With r²SCAN+U, we obtain for FeMgPb₂O₆ (R3, rhombohedral) a states at Fermi level with spin-orbit coupling of 0.04 per eV per atom.
Calculations on Ca6Cu2Sn7 (C2/m) with r²SCAN yield a states at Fermi level with spin-orbit coupling of 0.27 per eV per atom.
With r²SCAN, we obtain for CaLa2Sn2 (P4/mbm) a states at Fermi level with spin-orbit coupling of 0.41 per eV per atom.
Calculations on PdErLaTe₃ (P2₁/m, monoclinic) with r²SCAN+rVV10 yield a states at Fermi level with spin-orbit coupling of 0.03 per eV per atom.
Calculations on MnTaB (Pmma, orthorhombic) with r²SCAN yield a states at Fermi level with spin-orbit coupling of 0.31 per eV per atom and a cohesive energy with spin-orbit coupling of 6.20 eV/atom.
Calculations on AlCuPtMg₃Y₃ (P6̄, hexagonal) with r²SCAN yield a states at Fermi level with spin-orbit coupling of 0.68 per eV per atom and a cohesive energy with spin-orbit coupling of 3.86 eV/atom.
With r²SCAN+rVV10, we obtain for SrY5Bi6 (C2/m) a states at Fermi level with spin-orbit coupling of 0.23 per eV per atom.
Calculations on Pt₃PdCr (C2/m, monoclinic) with r²SCAN yield a states at Fermi level with spin-orbit coupling of 0.94 per eV per atom.
Calculations on Ga₃Pt₄Y₂Si (P4̄m2, tetragonal) with r²SCAN yield a states at Fermi level with spin-orbit coupling of 0.31 per eV per atom.
With r²SCAN, we obtain for AuBa₄ (I4₁/amd, tetragonal) a states at Fermi level with spin-orbit coupling of 1.09 per eV per atom.
With r²SCAN, we obtain for InAu₈Ag₂ (C2/m, monoclinic) a states at Fermi level with spin-orbit coupling of 0.27 per eV per atom.
With r²SCAN, we obtain for SnCo₄Hf (F4̄3m, cubic) a states at Fermi level with spin-orbit coupling of 1.04 per eV per atom.
Calculations on Y₆Si₂Te₃S (C2/m, monoclinic) with r²SCAN+rVV10 yield a states at Fermi level with spin-orbit coupling of 0.33 per eV per atom.
With r²SCAN, we obtain for TaTiPbO₆ (P3̄1c, trigonal) a states at Fermi level with spin-orbit coupling of 0.40 per eV per atom.
With r²SCAN+rVV10, we obtain for Pd₅Te₈Se₂ (Cm, monoclinic) a states at Fermi level with spin-orbit coupling of 0.44 per eV per atom.
With r²SCAN, we obtain for PdIr₃Sr₂Ge₄ (P4̄m2, tetragonal) a states at Fermi level with spin-orbit coupling of 0.59 per eV per atom.